{"compound": "wurtzite AlN", "space_group": "P63mc", "system": "Ge on Al's site, charge 0, spin 1/2, about Cs symmetry, nucleus: N with 3 Al at 1.86 to 1.90 Å and 1 Ge at 1.99 Å, 1.99 Å from the atom with the most spin, mean of 2 alike", "method": "r2SCAN on HSE06 geometries", "remark": "this charge is never the stable one", "¹⁴N quadrupole coupling constant e²qQ/h [MHz]": 1.45, "spin-up minus spin-down electron count in the atom's Voronoi cell [electrons]": 0.154}